DFT results

In experiments on Zn3(PO4)2 (phase not stated), the formation enthalpy is -2892 kJ/mol, or -2.306 eV/atom (298 K). We ran DFT-r2SCAN on gamma-zinc phosphate and found that its ΔHf is -2.13 eV/atom.